Computed values

tetragonal HfO₈Si₂Sn (No. 119) / LAK (remark: doubtful: it includes the strain energy of another functional's geometry) / formation energy referenced to the I41/amd phases of HfSiO₄ and SnSiO₄: -3.636 meV atom⁻¹